Simulation summary

Y₂PdAg in P4/mmm, (110) surface, film thickness 5.0 Å / HISS (remark: doubtful: it includes the strain energy of another functional's geometry) / surface energy 0.99 J/m²
zinc-blende CdTe in F-43m, Ge substituting for Cd, 1 in 16 / DFT-r2SCAN / lattice parameter along the a axis 6.577 Å / average bond length at the dopant site (4 nearest neighbors) 2.898 Å / relative variation of the volume per atom 0.636 %
TiFe₂Al₅ in I4/mmm, (100) surface, film thickness 7.8 Å / HSE12s / calculated E_g 0.00 eV
La₂Y₃ in R-3m, (10-11) surface, film thickness 9.3 Å / r2SCAN+SOC / DOS within ~0.2 eV of E_F 1.678 states/eV per atom
ordered In₀.₆Ga₀.₄P₀.₂Sb₀.₈ in Imm2 / DFT-r2SCAN / lattice parameter along the a axis 4.408 Å / b-axis lattice constant 4.422 Å / lattice parameter c 31.42 Å
hexagonal barium titanium oxide, titanium-site ruthenium (site 1 of 2), 1 out of 6 / DFT-r2SCAN / calculated largest eigenvalue gap in the neighborhood of the Fermi level 0.316 eV / calculated ε(lowest unoccupied) − ε(highest occupied) 0.000 eV [measured: BaTiO3 (P4mm): band gap = 3.3 eV (n-type)]
wurtzite zinc monoselenide / mBJ / calculated largest eigenvalue gap in the neighborhood of the Fermi level 2.769 eV / calculated ε(lowest unoccupied) − ε(highest occupied) 2.769 eV [measured: band gap = 2.8 eV (wurtzite, 0 K, direct)]
Ba₆Ni₅O₁₅ in R32 / PBEsol+U / highest spin magnetic moment among all atomic sites 1.682 μ_B
LaScAs₂Te₂ in Pmn2₁ / DFT-r2SCAN / volume per atom 25.7 Å3/atom
GaAl2As3 in Pm, neutral Al-on-As antisite (site 6 of 6), 24-atom cell / DFT-PBEsol (remark: doubtful) / M_tot per cell 0.132 μ_B / highest spin magnetic moment among all atomic sites 0.013 μ_B
Tl₂Se₅, film, in (010) orientation,, t ≈ 12 Å, outermost Se atoms replaced with Te / HISS+SOC / calculated lowest direct band-gap energy E_dir 1.081 eV
KSrBi in P4/nmm / DFT (LDA) / second-order elastic constant C44 3.57 GPa / ν_VRH 0.343 / longitudinal sound velocity v_l (polycrystalline) 2.422 km/s / v_t (polycrystal) 1.184 km/s / Debye characteristic temperature from elastic data 114.0 K
Cs2GeBr6 in Fm-3m, (110) surface, 3.8 Å film / HSE03 / ionisation energy 6.88 eV
Hf₂MoFe₃ in R-3m, neutral molybdenum vacancy defect, 24-atom simulation cell / PBEsol+DMFT (remark: not the ground state) / largest long-lived d-shell local moment in the paramagnetic state 1.106 μ_B / max. instantaneous d moment 2.103 μ_B
KNaTl2O2 in Cm / DFT-PBEsol / direction-averaged hole mass m_h (harmonic mean) 1.459 mₑ / G_H 12.53 GPa / Hill Young's modulus E_H 31.79 GPa / ν_VRH 0.268 / longitudinal sound velocity v_l (polycrystalline) 2.473 km/s
Ba₇F₁₂Cl₂ in P-6, chlorine-site selenium (18-fold site), 1 out of 4 / DFT-HSE06 / calculated largest eigenvalue gap in the neighborhood of the Fermi level 4.199 eV / calculated ε(lowest unoccupied) − ε(highest occupied) 1.646 eV / M_tot per cell 1 μ_B / highest spin magnetic moment among all atomic sites 0.518 μ_B
ScZr₂Zn₅ in I4/mmm, (100) surface, film thickness 11.1 Å / DFT-HSE06 (remark: doubtful: it includes the strain energy of another functional's geometry) / surface energy 1.58 J/m²
BaAuZn₂Ge in I4mm / DFT-r2SCAN / lattice parameter along the a axis 4.447 Å / lattice parameter c 11.14 Å
La₂PdGa₁₀, film, in (101) orientation,, film thickness ~13 Å, plane indexed on the ordered lattice / DFT-r2SCAN / workfunction 4.15 eV
LaInAl in Pnma, neutral antisite indium on the lanthanum sublattice, supercell size: 24 atoms, reference: pure elements / DFT-HSE06 (remark: doubtful: it includes the strain energy of another functional's geometry) / energy of formation 2.22 eV
4H-germanium in P6₃/mmc, (10-11) surface, 7.6-Å-thick slab passivated with hydrogen / DFT-HSE06 / calculated lowest direct band-gap energy E_dir 1.879 eV
TaNiSi in Pnma / TM / DOS within ~0.4 eV of E_F 0.564 states/eV per atom
IrCo in R-3m / DFT (LDA) / net magnetization 0.77 μ_B/atom
Mg₂Ga₅ in I4/mmm, magnesium-site copper, 1 out of 12 / PET-OMat-S (machine-learned potential) / substitution energy E_sub 0.71 eV